Simulation summary

| compound | symmetry | method | calculated min. direct gap [eV] |
|---|---|---|---|
| TaRhSn | F-43m | hybrid DFT (HSE06) | 2.083 |